Simulation summary

Ir2As2TeSe (P2_1) was studied in MACE-MPA-0 (machine-learned potential), where its transverse speed of sound in a polycrystal equals 2.802 km/s and its elastic Debye temperature equals 346.0 K.
the La3GeN(100) surface (P4/mbm) (3.5 Å film) was studied in DFT-HSE06, where its computed band gap equals 0.00 eV.
Within DFT-HSE06, the (101) surface of anatase TiO2 (I41/amd) (14.0 Å film) is found to have a computed smallest direct gap of 4.463 eV. In experiments on bulk TiO2 (anatase, I41/amd), the smallest direct gap is 3.5 eV.
Within r2SCAN+rVV10+SOC, a neutral Sr self-interstitial (Sr_{i}) in Sr6AuN (C2/m) (32-atom cell, from the pure elements) (remark: doubtful: it includes the strain energy of another functional's geometry) is found to have a formation energy of 1.55 eV.
Within TASK, the LaAgOSe(100) surface (P4/nmm) (10.2 Å film) is found to have an electron affinity of 1.54 eV.
Ge2SnCl7F (Cm) was studied in DFT-HSE06, where its computed band gap equals 2.73 eV.
Within WC, a neutral vacant Ba site (Va_{Ba}) in BaHfAs2 (P6_3/mmc) (32-atom cell, from the pure elements) (remark: doubtful: it includes the strain energy of another functional's geometry) is found to have a formation energy of 3.82 eV.
Within mBEEF, an Al-on-Co substitution (Al_{Co}) in CoPtO4 (I4_1md) (1 in 4) is found to have a density of states within about 0.4 eV of the Fermi level of 0.420 states/eV per atom, a spin polarisation near the Fermi level of -35.14 %, a net spin moment of the cell of 3.672 μB and a largest spin moment on one atom of 0.262 μB.